Calculated properties

With ωB97X-D3(BJ), we obtain for gaseous SeH(OSiMe3) (name: hydrido(trimethylsiloxo)selenium) a centre-to-ligand Se–H distance of 1.474 Å, a Se–O interatomic distance of 1.787 Å and a ∠H–Se–O of 97 deg.